* a-InGaZnO4 (6.9 OH/nm²), surface Ga atom (bonded to 4 O, and to O of the adsorbate; 2.3 Å below the adsorbate-free surface's top heavy atom) beside intact adsorbed MeOH, coverage 0.86 per nm²: HSE06 ΔSCF on r²SCAN+rVV10 geometries (remark: its lab check passed, but had no case like this; one small patch, and a learned potential made the glass; the surface is metastable, as it has a lower form; at best metastable, as a reacted form is lower) core-level Ga 2p3/2 binding-energy shift (relative to the substrate's own line) 0.59 eV